Calculations on WMoTeSe2S (space group P3m1) with r2SCAN+rVV10 yield a B/G ratio of 1.45, a longitudinal wave speed cL of 3.54 km s⁻¹, a sound velocity vT (shear mode) of 2.13 km s⁻¹, a mean sound speed of 2.35 km s⁻¹, a θD of 253 K and a minimal lattice thermal conductivity (k_min) of 0.57 W/(m K). Calculations on Hf6RhIn2 (space group P-62m) with DFT (r2SCAN) yield a mean Bader basin volume V_Bader of Hf of 18.6 Å3, a mean Bader basin volume V_Bader of Rh of 25.2 Å3 and a mean Bader basin volume V_Bader of In of 27.3 Å3.